Compound	Symmetry	Case	Functional	Energy relative to the unstrained cell [meV/atom]	Mean in-plane stress, positive in tension [GPa]
Mg3BN3	P4/mmm	+3% biaxial strain in the (001) plane, other dimensions held	r²SCAN	16.88	7.845